Simulation summary

Calculations on an In atom (bonded to 6 O; 3.08 Å from the defect) at interstitial H (charge -1; as H on metal; nearest metals Zn at 1.6 Å, Zn at 1.7 Å, Ga at 2.7 Å, Zn at 3.1 Å and In at 3.1 Å) in low-density a-InGaZnO4 (ρ = 5.24 g/cm³) with HSE06 on r2SCAN geometries (remark: such values missed their lab check, which had only other elements; a learned potential made the glass; usually not the lowest form at this charge) yield a QCC C_Q for In-115 of 108 MHz.